Calculated properties

otherwise H-passivated (110) surface of Si, band of the bend of SiH bonded to three Si (4 modes per cell) at the reacting site before the step Cl* + H* → HCl(g) (at two bonded surface atoms (Si-Cl and Ge-H)), 1.3 nm² cell by DFT (PBEsol) (remark: not checked against measurements) -> IR band intensity per simulation cell (electric field along the surface normal) 1.6 km/mol
α-cristobalite SiO2(101) with 4.9 single silanols per nm², band of the antisymmetric deformation of CH3 bonded to Si (4 modes per cell) at the reacting site after the step O-H* + SiMe3Cl → O-SiMe2Cl* + CH4, 1.6 nm² cell by r2SCAN+rVV10 (remark: not checked against measurements; the product may have lower forms) -> IR band intensity per simulation cell (electric field along the surface normal) 8.6 km/mol